Task: estimate the DFT-PBEsol result for Li3CoO in R-3m.
Answer: atomic volume 11.5 Å3/atom

Task: estimate the DFT-r2SCAN result for Pb5S2Se3 in Immm.
Answer: atomic volume 28.3 Å3/atom

Task: estimate the DFT-r2SCAN result for Rb3KThSe4 in P1.
Answer: atomic volume 39.8 Å3/atom

Task: estimate the DFT-HSE06 result for PbHg3Se4 in I-42m.
Answer: atomic volume 32.0 Å3/atom